compound, symmetry, theory, heat of formation [eV/atom], experimental value
orthorhombic MgSi2B12, Pbcm, r2SCAN meta-GGA, -0.08, -
Ni4Cu4Al, I4/mmm, r2SCAN meta-GGA, -0.12, -
orthorhombic CuN2O6, Cmc21, r2SCAN+U, -0.47, CuN2O6 (orthorhombic): formation enthalpy -302.9 kJ/mol
cubic Pt3Ca, Pm-3m, r2SCAN meta-GGA, -0.63, -
orthorhombic HfSc2CoO6, Ibca, r2SCAN+U, -3.37, -
tetragonal UNdO4, I41/amd, r2SCAN meta-GGA, -3.67, -
cubic Ni3MgLi2O8, P4332, r2SCAN meta-GGA, -1.59, -
monoclinic TaCr7Al7HgSb8O48, C2, r2SCAN+U, -2.21, -